Simulation summary

amorphous SiO2 with 4.1 OH per nm², reaction O-[C5H13O2Si]* + HfCp2Me2 → O-Hf(C5H5)2Me* + [C5H13O2Si]Me (HfCp2Me2 = bis(cyclopentadienyl)dimethylhafnium) at a full inhibitor layer of trimethoxy(propyl)silane (bound by Si(nPr)(OMe)3 + H* → SiC5H13O2* + CH4O; 2.8 per nm²), less one molecule per cell,, 1.45 nm² cell / rev-vdW-DF2//r2SCAN+rVV10 (remark: not checked against measurements; a higher saddle may lie on the way; from a constrained structure, not a true saddle; one patch of a glass that a learned potential made; the slab has a lower form) / TS energy relative to separated reactants 1.71 eV / activation barrier relative to the adsorbed state 2.43 eV